Computed values

| Crystal | Space group | System | Theory | Remark | Result |
|---|---|---|---|---|---|
| clean (110) facet of GaAs | - | etch step *GaBr + HBr(g) → *GaBr-Br + H (on 1 As), where Br is shared with Ga (HBr splitting its H-Br bond; once the site has reacted with 1 HBr), 1.35 nm² surface cell | HSE06-D3(BJ)//r2SCAN+rVV10 | not checked against measurements; a barrierless path may exist; a higher saddle may lie on the way; the molecule first splits at other atoms; the saddle covers only a later part of the step; the saddle covers only part of the step | reverse barrier 0.02 eV |
| clean (110) facet of GaSb | - | etch step *SbH + HF(g) → F (on 1 Ga) + *SbH-H (HF splitting its H-F bond; once the site has reacted with 1 HF), 1.58 nm² surface cell | transition-state theory on HSE06-D3(BJ)//r2SCAN+rVV10 | not checked against measurements | log10 of the rate of crossing the barrier in s⁻¹ (from the gas at 1 Torr, per free site, 25 °C) -4.5; log10 of the rate of crossing the barrier in s⁻¹ (from the gas at 1 Torr, per free site, 250 °C) -1.4; log10 of the rate of crossing the barrier in s⁻¹ (from the gas at 1 Torr, per free site, 600 °C) 0.4; log10 of the rate constant of crossing the barrier in s⁻¹ (from the adsorbed state, 25 °C) -4.0; log10 of the rate constant of crossing the barrier in s⁻¹ (from the adsorbed state, 250 °C) 3.4; log10 of the rate constant of crossing the barrier in s⁻¹ (from the adsorbed state, 600 °C) 7.4 |
| (001) facet of SnF4 | - | reaction Sn* + 4 F* + 4 Zn(C2H5)2(g) → Sn vacancy + Sn(C2H5)4(g) + 4 ZnF(C2H5)(g) at a top Sn atom (originally bonded to 6 F), 1.65 nm² surface cell | RPBE//r2SCAN+rVV10 | r2SCAN+rVV10 missed its lab check on which materials etch | overall reaction energy per atom removed -0.10 eV |
| W at the Hf site near the interface of a-HfO2 on ML WSe2 | - | z = 5.9 Å into a-HfO2 (z = 0 at interface 1), bonding neighbors: 7 O | HSE06+D3(BJ) | one site in one model; this method missed its lab check | transition level above valence band of amorphous HfO2 (+1/0) 2.93 eV; transition level below conduction band of amorphous HfO2 (+1/0) 2.62 eV |
| otherwise H-covered Si(110) | - | band of the bend of SiH bonded to three Si (mixed with the bend of SiH bonded to Ge and two Si; 4 modes per cell) beside the reacting site before the step SiH2Cl2(g) → SiH2Cl* + Cl* (at two bonded surface atoms (bare Si and bare Ge)), 1.3 nm² cell | r2SCAN+rVV10 | not checked against measurements | infrared intensity (per cell, field normal to the surface) 2.0 km/mol |
| monoclinic HfO2 | P21/c, #14 | Si_Hf-Sn_Hf pair, charge +1, spin 1/2, about C1 symmetry, nucleus: O with 1 O at 2.14 Å and 3 Hf at 2.14 to 2.18 Å, with the most spin | PBEsol on HSE06 geometries | - | isotropic ¹⁷O hyperfine coupling a -51.1 MHz; axial ¹⁷O hyperfine coupling b (A∥ = a + 2b) -80.2 MHz; quadrupole coupling eQVzz/h of ¹⁷O -6.69 MHz; net spin on the atom (in its Voronoi cell) 0.506 electrons |
| interstitial C near the interface of nitrided SiO2 on the polar faces of 4H-SiC | - | 5.6 Å into the amorphous SiO2 from interface 1, the Si face, (0001), of 4H-SiC against nitrided SiO2, bonded to 1 O + 1 Si at charge +2, bonded to 1 O + 2 Si at charge -1 | DFT-r2SCAN | one site in one model; shallow levels aren't counted; includes a wider rearrangement of the stack | stable charge across the gap of 4H-SiC 0.00 e |
| reaction Ti(N(CH3)2)2Cl2(g) → 1/2 TiN(s) + C(s) + 1/2 TiCl4(g) + 3/4 N2(g) + 3 CH4(g) | - | - | RPBE//rev-vdW-DF2 | this method missed its lab check, putting depositions too far uphill | electronic reaction energy -2.00 eV; reaction free energy with each gas at 1 bar (200 °C) -4.20 eV; reaction free energy with each gas at 1 bar (300 °C) -4.60 eV; reaction free energy with each gas at 1 bar (400 °C) -4.99 eV |
| aqueous Si-N scission of Si(NH2)2(OH)-NH2 (SiN cluster model) by 2 HF | - | associative mechanism, 3 additional explicit waters, preformed etchant complex at 1 mol/L | DLPNO-CCSD(T)/CBS//B3LYP-D4 plus ωB97M-V/SMD solvation | this method missed its lab check; ωB97M-V's Si-N barriers are far below those from measured etch rates | Gibbs energy barrier at 25 °C (largest rise from the reactants or any minimum reached first) 51.9 kJ/mol; log10 of the Eyring rate per bond in s⁻¹ (25 °C, 1 mol/L of preassociated etchant) 3.7 |
| interstitial La in amorphous Ru50Ti50 | - | relaxed from the largest voids, site-averaged | DFT-r2SCAN | a learned potential made the glass | Bader charge of La (at rest) 0.88 e; Bader volume of La (at rest) 19.6 Å³; magnetic moment of La (at rest) 0 μB; distance from La to its nearest atom (at rest) 2.64 Å |
| baddeleyite (ZrO2) | - | In_Zr defect, charge +1, spin 1, about C1 symmetry, nucleus: O with 2 Zr at 2.17 to 2.32 Å and 1 In at 2.21 Å, with the most spin | r2SCAN on HSE06 geometries | a lower, rearranged state exists | quadrupole coupling eQVzz/h of ¹⁷O -11.9 MHz; net spin on the atom (in its Voronoi cell) 0.747 electrons |
| clean Al(111) | - | surface Al atom (bonded to 7 Al, and to Cl and W of the adsorbate; 0.3 Å above the adsorbate-free surface's top heavy atom) beside the adsorbed product of the step WCl5 → WCl4* + Cl*, surface coverage 0.91 nm⁻² | r2SCAN ΔSCF on r2SCAN+rVV10 geometries | its lab check passed, but had no case like this; the product may have lower forms | core-level Al 2p3/2 binding energy (from the Fermi level, calibrated to one measured line) 73.39 eV; core-level Al 2p3/2 binding-energy shift (relative to the substrate's own line) 0.74 eV; initial-state part of the Al 2p3/2 shift (relative to the substrate's own line) 0.51 eV; final-state (screening) part of the Al 2p3/2 shift (relative to the substrate's own line) 0.23 eV |
| oxidation of the Si-Si bond in the silicon cluster model SiH2F-SiH3 by H2SO5 in aqueous solution | - | cluster + 3 explicit waters, 1 mol dm⁻³ etchant as a preassociated complex, competing non-lowest path, single-step oxidation | ωB97M-V/C-PCM//B3LYP-D4 | this method missed its lab check | Gibbs energy barrier at 25 °C (largest rise from the reactants or any minimum reached first) 118.6 kJ/mol |
| (101) surface of α-cristobalite SiO2 with 4.9 Q³ silanols/nm² | - | band of the Si-O stretch of O bonded to Ru and Si (mixed with the motion of the slab's own bonds; one mode per cell) at the reacting site after the step O-H* + Ru(EtCp)(dmpd) → O-Ru(dmpd)* + EtCpH (dmpd = 2,4-dimethylpentadienyl), cell area 1.6 nm² | DFT-PBEsol | the product may have lower forms | mean length of the stretching bonds 1.591 Å |
| near-interfacial V_O in an amorphous ZrO2/Al2O3 bilayer, both layers amorphous | - | z = 4.1 Å into a-Al2O3 (z = 0 at interface 1), bonding neighbors: 3 Al | DFT-HSE06 | one site in one model | net spin moment (charge state +2) 0.00 μB; shortest distance across the vacancy, Al-Al (charge state +2) 3.20 Å |
| cubic Y2O3 | Ia-3, #206 | Al_Y-V_O pair, charge +2, on the Y site with 6 O at 2.25 to 2.33 Å, atom: Al with 4 O at 1.82 to 1.85 Å, part of the defect | DFT-r2SCAN | - | Bader charge of Al (ground state) 2.46 e |